First-principles data

We ran r2SCAN on Cr segregated at the Σ5 (210)[001] symmetric tilt grain boundary in bcc Mo (solute on the Mo site 1.0 Å away from the interface plane, boundary area of 0.89 nm² per solute atom) (remark: this method missed its lab check) and found that its segregation energy ΔE_seg from a bulk Mo substitutional site (negative if bound) is -0.27 eV.